{"compound": "ZrHf2N2", "space_group": "R-3m", "system": "Ti-for-Zr substitution (Ti_Zr), 25% Ti", "method": "GGA-PBE", "N(E) within ~0.4 eV of EF [states/eV per atom]": 0.456}
{"compound": "Ga2B2Sb3P", "space_group": "Fmm2", "method": "GGA-PBE", "N(E) within ~0.4 eV of EF [states/eV per atom]": 0.079, "ΔE_mix vs. P-4m2 GaBP2 and P-4m2 GaBSb2 [meV atom⁻¹]": 32.77}
{"compound": "gamma-brass Cd8Au5", "system": "Ag-for-Au substitution (Ag_Au) (13-fold site), 1 in 10", "method": "GGA-PBE", "remark": "doubtful", "N(E) within ~0.4 eV of EF [states/eV per atom]": 0.226}
{"compound": "HfTiTa4Nb2C8", "space_group": "P-1", "method": "RPBE", "N(E) within ~0.4 eV of EF [states/eV per atom]": 0.321}